First-principles data

r2SCAN+rVV10 gives CsNi(SCN)3 [No. 14] a shear modulus of 9 GPa and a Young's modulus of 23 GPa. the study of adsorption in HSE06 (starting from r2SCAN+rVV10's structures) predicts that a (110)-oriented surface of chalcopyrite ZnGeP2 [No. 122] has an adsorption energy of H by HSE06 of -0.29 eV. r2SCAN+rVV10 predicts that cesium cadmium arsenide (CsCd4As3) [No. 123] has an elongation of the equilibrium shape of 1, a flatness of the equilibrium shape of 1.6, a mean surface energy of the equilibrium shape of 0.45 J/m², a formation energy of a 5 nm particle of -0.253 eV per atom and a sphericity of the equilibrium shape of 0.89. r²SCAN gives hafnium zirconium nitride (Hf2Zr3N4) [No. 12] a density of 9.59 g/cm³, an energy above competing phases of 40 meV/atom, a cohesive energy of 7.19 eV/atom and a states at Fermi level of 0.39 per eV per atom. r2SCAN+rVV10 gives La2(CN2)3 [C2/c] a density of 4.34 g/cm³, an energy above competing phases of 12 meV/atom and a cohesive energy of 6.43 eV/atom. r²SCAN predicts that CaY4O6 [Cmcm] has a shear modulus of 51 GPa and a Young's modulus of 137 GPa. r²SCAN predicts that NbGeSb [No. 129] has a resistivity at 300 K of 37.6 μΩ cm. r²SCAN gives zirconium nickel germanide (ZrNiGe) [No. 62] a net moment of 0.00 μB per atom.